Simulation summary

YMo6Se8 [R-3], Br substituting for Se (next to 3 Mo and 1 Y), 1 in 16
functional: r2SCAN+SOC
N(E) within ~0.4 eV of E_F: 0.274 states/eV per atom

MnCu3N (manganese copper nitride) [Pm-3m, no. 221]
functional: SCAN
N(E) within ~0.4 eV of E_F: 0.568 states/eV per atom
spin polarisation near the Fermi level: -34.56 %
maximum site-projected spin moment: 4.141 μ_B